Computed values

Calculations on Ti3PtC in Cmcm, no. 63 (face: (1 3 0), rich: C) with r²SCAN yield a minimum surface energy among (130) terminations at the C-rich end of the chemical potential range of 2.00 J m⁻² and a work function of the most stable (130) termination in the C-rich limit of 4.20 eV.